Simulation summary

With GGA-PBE, we obtain for ordered Zn2Ge0.5Si0.5O4 (I-4, #82) ([110] axis strained uniaxially by +1%) a cell length c of 6.587 Å, a density of 4.766 g/cm^3, an average nearest-neighbor distance of 1.793 Å, a d_min(Ge–first shell) of 1.778 Å, a longest Ge–neighbour distance in the first coordination sphere of 1.779 Å and an average lateral strain of -0.344 %.
With rev-vdW-DF2, we obtain for ordered GeS0.25Se0.75 (Pm, #6) a cell length c of 10.87 Å, a density of 5.085 g/cm^3, an average nearest-neighbor distance of 2.529 Å and a cell angle beta (conventional cell) of 90.39 degrees.
Calculations on ordered Sn0.5Si0.5O2 (Imm2, #44) with GGA-PBEsol (remark: doubtful) yield a cell length c of 9.722 Å.
With GGA-PBEsol, we obtain for Fe6CoPt (P4/mmm, #123) (+1.6% equibiaxial strain in (100)) a cell length c of 5.850 Å, a density of 10.19 g/cm^3, an average nearest-neighbor distance of 2.452 Å, a d_min(Pt–first shell) of 2.527 Å, a longest Pt–neighbour distance in the first coordination sphere of 2.564 Å and a lattice strain perpendicular to the (100) planes of -1.296 %.
With GGA-PBE, we obtain for ordered Mg0.5Zn0.5SnO3 (R3, #146) (+1% equibiaxial strain in (11-20)) a cell length c of 14.45 Å, a density of 5.870 g/cm^3, an average nearest-neighbor distance of 2.062 Å, a d_min(Zn–first shell) of 2.052 Å, a longest Zn–neighbour distance in the first coordination sphere of 2.071 Å and a lattice strain perpendicular to the (11-20) planes of -0.752 %.
Calculations on LaFe3Si2 (P6/mmm) (spins ferromagnetic) with GGA-PBE (remark: doubtful) yield a cell length c of 3.659 Å.
Calculations on HfMoN2 (P-6m2, #187) (+0.8% equibiaxial strain in (10-10)) with GGA-PBEsol yield a cell length c of 5.812 Å, a density of 11.61 g/cm^3, an average nearest-neighbor distance of 2.190 Å, a d_min(Mo–first shell) of 2.154 Å, a longest Mo–neighbour distance in the first coordination sphere of 2.164 Å and a lattice strain perpendicular to the (10-10) planes of -0.535 %.
With rev-vdW-DF2, we obtain for InGa2N3 (P63/mcm, #193) (remark: doubtful) a cell length c of 7.194 Å.